With r2SCAN+rVV10, we obtain for a shorted capacitor of polar (Pca21) Hf0.5Zr0.5O2 (001) between RuAl(110) electrodes (8 cation planes thick, ordered alloy, CsCl-type RuAl strained to fit the film, abrupt single-domain model, polarization counted from cubic fluorite, with 1/2 N added for each outermost cation at its top interface, polarized toward the top interface, at the interface that the polarization points toward) (remark: not checked against measurements) an interface distance d from the film's terminal cations to the electrode's first atomic layer of 2.60 angstrom, an out-of-plane buckling of the electrode's atomic layer adjacent to the film of 0.54 angstrom, a Bader charge per unit area of the electrode half nearer the interface of 6.42 e/nm², an average Bader charge of the film's outermost N atoms of -1.60 e, an average Bader charge of the film's outermost O atoms of -1.39 e and a max. height of film N above the film's terminating cation layer of 1.45 angstrom.